Computed values

Formula  Symmetry  Case  Functional  Energy relative to the unstrained cell [meV/atom]  Uniaxial stress, positive in tension [GPa]
LiF  Fm-3m  +1.5% uniaxial strain along [001]  DFT (PBE)  0.525  1.293